| compound | case | theory | remark | loss of infrared intensity per cell, expressed as that of a single line of equal height [km/mol] |
|---|---|---|---|---|
| SiO<sub>2</sub>(101) (α-cristobalite, 4.9 single silanols/nm²) | loss peak (mostly the O-H stretch of hydrogen-bonded OH bonded to Si) in the infrared difference spectrum (after less before, reacting groups only, field normal to the surface, 20 cm-1 line width) of the step O-MoCl4* + BEt3 → O-MoEtCl3* + BEt2Cl (earlier: MoCl5 binds at O-H and loses Cl as HCl), 1.6 nm² per periodic cell | r²SCAN+rVV10 | not checked against measurements; the product may have lower forms | 79 |
| Si(110), with one H on each top Si atom | loss peak (mostly the Si-H stretch of SiH bonded to three Si) in the infrared difference spectrum (after less before, reacting groups only, field normal to the surface, 20 cm-1 line width) of the step Si-H* + SiMe3(NMe2) → Si-SiMe3* + HNMe2, 1.3 nm² cell | r²SCAN+rVV10 | not checked against measurements; the product may have lower forms | 31 |